First-principles data

| Crystal | Case | Theory | Remark | Clean-wall barrier for an equal wall area [eV] |
|---|---|---|---|---|
| Y_Hf–V_O complex at the 180° (100) domain wall in orthorhombic Pca2_1 HfO<sub>2</sub> | tetragonal mode preserved across the wall, polar layers in registry, charge state +1, defect pair at (0.5, 0, 0.5) and (0.25, -0.25, 0.75) in the nonpolar parent cell, 3-fold coordinated O site, one pair per 51 Å² of wall, wall motion with O remaining inside its cation tetrahedron | r2SCAN on r2SCAN+rVV10 geometries | not checked against measurements; depends on the cell's width | 0.321 |
| missing N atom at the 180° domain boundary on (21-30) in wurtzite-phase AlN | kinked IDB*, kink spacing 2½ cells, migrating by kink motion, charge state +3, one defect per 82 Å² of wall | HSE06 on r2SCAN+rVV10 geometries | not checked against measurements | 1.011 |
| Al_Hf–V_O complex at the 180° (010) domain wall in orthorhombic Pca2_1 HfO<sub>2</sub> | tetragonal mode preserved across the wall, polar layers in registry, charge state +1, defect pair at (0, 0, 0) and (-0.25, -0.25, 0.25) in the nonpolar parent cell, 3-fold coordinated O site, one pair per 53 Å² of wall, wall motion with O remaining inside its cation tetrahedron | PBEsol on r2SCAN+rVV10 geometries | not checked against measurements | 0.234 |
| La dopant on the Hf site at the 180° (100) domain wall in orthorhombic Pca2_1 HfO<sub>2</sub> | no sign change of the tetragonal X<sub>2</sub>⁻ mode, polar layers in register, net charge -1, defect at fractional position (0.5, 0, 0.5) of the nonpolar parent, wall area 51 Å² per defect, wall migration by the shift-inside path (O stays in its cation tetrahedron) | PBEsol on r2SCAN+rVV10 geometries | not checked against measurements; depends on the cell's width | 0.321 |
| Y dopant on the Hf site at the 180° (110) domain wall in orthorhombic Pca2_1 Hf<sub>0.5</sub>Zr<sub>0.5</sub>O<sub>2</sub> | with the tetragonal pattern reversed and the polar layers in register, cations ordered in planes that alternate along c, charge -1, defect at (0, 0, 0) of the non-polar parent's cell, one defect per 74 Å² of wall, wall moving with oxygen crossing the cation plane | PBEsol on r2SCAN+rVV10 geometries | not checked against measurements; depends on the cell's width | 0.256 |